Calculated properties

compound  symmetry  system  method  result
Rh4MgSr2Ge3  C222  Bi substitutional on Ge (4-fold site), 1 in 9  PET-OMat-S (machine-learned potential)  substitution energy 0.49 eV
TlHCl2  P2_1/m  freestanding sheet, 1 layer  r²SCAN+rVV10  electron affinity (EA) 3.36 eV